rVV10 run on TiHf3SSe7 [P3m1], neutral Ti on the Hf site (TiHf) (site 2 of 3), 36-atom cell, from the pure elements finished: formation energy E_f = 0.64 eV
r²SCAN run on AlCuTi [Amm2], neutral Ti vacancy defect (VTi) (next to 5 Al, 7 Cu and 4 Ti), 36-atom cell, from the pure elements finished: formation energy E_f = 2.83 eV